Calculated properties

At the PET-OMat-S (machine-learned potential) level, Ca2LuS3 (P-3m1, #164) shows a volume per atom of 21.8 Å3/atom. According to LDA, CaPbTe2 (R-3m, #166) has a stiffness matrix element C13 of 36.67 GPa, a stiffness matrix element C33 of 69.96 GPa, a stiffness matrix element C44 of 41.02 GPa, a VRH Poisson's ratio of 0.265, a polycrystalline longitudinal sound velocity of 3.488 km s⁻¹ and a transverse elastic wave velocity in the polycrystal of 1.971 km s⁻¹.